amorphous InGaZnO4 quenched at 270 K/ps, Zn atom (bonded to 4 O; 3.87 Å from the defect) at an O vacancy (charge 0; the missing O was bonded to 1 In and 2 Zn; nearest metals Zn at 1.7 Å, Zn at 1.7 Å, In at 2.5 Å, Ga at 3.6 Å and Zn at 3.6 Å) by r²SCAN (remark: such values missed their lab check; a learned potential made the glass) → C_Q(⁶⁷Zn) 28.2 MHz, η (EFG) 0.17